Calculated properties

orthorhombic V₂NiPt₃Si₆ in Fmm2 | r2SCAN (remark: doubtful: the reference from which the result counts may be unsound) | energy of mixing from VNi2Si3 and VPt2Si3 in the P-4m2 structure 9.735 meV/atom